r2SCAN+rVV10 predicts that a substrate-free HfO2 film 2 cation layers thick, cut parallel to the (100) plane of the antipolar Pbca crystal (10.0 x 5.2 x 5.0 Å reference cell for hkl, uncovered surfaces) (remark: not checked against measurements) has a separation of cation layers 1 and 2 (layer 1 outermost, mean of the two faces) of 2.131 Å. r2SCAN+rVV10 predicts that a freestanding (011)-oriented monoclinic ZrO2 (P21/c) thin film with a thickness of 8 cation layers (H2O adsorbed on both faces, 3 per 38 Å² on each) (remark: not checked against measurements) has a separation of cation layers 1 and 2 (layer 1 outermost, mean of the two faces) of 1.620 Å, a separation of cation layers 2 and 3 (layer 1 outermost, mean of the two faces) of 2.107 Å, a separation of cation layers 3 and 4 (layer 1 outermost, mean of the two faces) of 1.598 Å and a separation of cation layers 4 and 5 (layer 1 outermost, mean of the two faces) of 2.124 Å.